DFT results

Formula  Theory  Remark  Result
tin monoxide (001) covered by silver tetrafluoroaurate (100)  r2SCAN+rVV10  -  W_sep 1.74 J/m^2; minimum interfacial distance 2.00 Å; interfacial dipole energy 2.51 eV
platinum(111) deposited on ceria(111) (fluorite type)  r2SCAN+rVV10  this method failed a lab check: a work of adhesion's change between two substrates  W_sep 1.42 J/m^2; W_ad (capped at 2γ_metal) 1.42 J/m^2; Young contact angle θ_Y 109 °
Ba4As2O(001) covered by NaRhO2(0001)  r2SCAN+rVV10  -  W_sep 1.00 J/m^2; minimum interfacial distance 2.62 Å; interfacial dipole energy -0.66 eV
RbSmO2(10-14) covered by ZrGeTe4(010)  r2SCAN+rVV10  -  W_sep 0.29 J/m^2; minimum interfacial distance 2.76 Å; interfacial dipole energy 1.17 eV
hexagonal silicon nitride (10-10) covered by beryllium sulfide (110)  r2SCAN+rVV10  -  W_sep 1.18 J/m^2; minimum interfacial distance 1.60 Å; interfacial dipole energy 0.00 eV
thallium(0001) deposited on titanium disilicide (111) (C54 structure)  r2SCAN+rVV10  -  W_sep 1.03 J/m^2; W_ad (capped at 2γ_metal) 0.94 J/m^2; Young contact angle θ_Y 0 °; metal–substrate distance 2.25 Å
fcc cobalt(110) covered by tantalum ditelluride (20-1)  r2SCAN+rVV10  -  W_sep 1.41 J/m^2; minimum interfacial distance 2.44 Å; Φ(TaTe2) − Φ(Co) 0.20 eV
Cmcm YGe3(001) on R-3m RbHoS2(0001)  r2SCAN+rVV10  this method failed a lab check: work of separation  W_sep 0.28 J/m^2
iron trigallide (101) covered by dinickel silicide (001)  r2SCAN+rVV10  this method failed a lab check: work of separation  W_sep 3.46 J/m^2
Pm-3m Ni3Si(100) on I-4 ZnAl2Se4(001)  r2SCAN+rVV10  this method failed a lab check: work of separation  W_sep 1.74 J/m^2
Ir(111) on Sn-ended CaSnO3(010) (orthorhombic perovskite structure)  r2SCAN+rVV10  this method failed a lab check: a work of adhesion's change between two substrates  W_sep 2.24 J/m^2; W_ad (capped at 2γ_metal) 2.24 J/m^2; Young contact angle θ_Y 103 °
silver(111) deposited on yttrium oxyfluoride (0001) (rhombohedral oxyfluoride type)  r2SCAN+rVV10  this method failed a lab check: a work of adhesion's change between two substrates  W_sep 0.44 J/m^2; W_ad (capped at 2γ_metal) 0.44 J/m^2; Young contact angle θ_Y 130 °